Within BLYP, HfO6SbSr2 (P2_1/c) is found to have a density of states within about 0.4 eV of the Fermi level of 0.200 states/eV per atom.
Within r²SCAN, Co3IrNa4Te8 (R-3m) is found to have a density of states within about 0.4 eV of the Fermi level of 0.256 states/eV per atom.